{"compound": "TiPtGeSi", "space_group": "No. 6", "method": "PBEsol", "average distance from Pt to its 6 nearest neighbors [Å]": 2.562}